Calculations on MgGeSe2 [R-3m] with PBEsol yield a lowest zone-center optical phonon frequency (negative if imaginary) of 69.46 cm^-1, a lattice thermal conductivity at 300 K, averaged over x, y and z of 2.296 W/m·K, a κ$_{L}$ (⊥ c, 300 K) of 2.282 W/m·K, a c-axis phonon thermal conductivity κ$_{ph}$ at T = 300 K of 2.326 W/m·K and a directionally averaged lattice thermal conductivity at 300 K without isotope scattering of 2.329 W/m·K.

Calculations on SrZnAs [C2/m] with r²SCAN+SOC yield a reciprocal of the direction-averaged inverse hole effective mass of 0.675 mₑ.

With PET-OMat-S (machine-learned potential), we obtain for half-Heusler HfCoBi a lowest zone-center optical phonon frequency (negative if imaginary) of 143.7 cm^-1, a lattice thermal conductivity at 300 K, averaged over x, y and z of 18.31 W/m·K and a directionally averaged lattice thermal conductivity at 300 K without isotope scattering of 18.40 W/m·K.

With r²SCAN+SOC, we obtain for CaScCu$_{2}$Ge$_{2}$ [No. 164] a cell volume per atom of 18.2 A^3/atom.